Calculated properties

rev-vdW-DF2//r2SCAN+rVV10 predicts that the etch step *GeCl2 + HCl(g) → *GeCl2-Cl + H (on 1 O) (HCl splitting its H-Cl bond; once the site has reacted with 2 HCl) on bare rutile GeO₂(110) slab (1.07 nm² cell) (remark: not checked against measurements; an adsorbed atom ends beneath the surface; other bonds change too; sensitive to the slab's thickness) has a ΔE of the same dissociation, separated reactants to lowest-energy product found, bonding not necessarily as in the equation of -0.90 eV.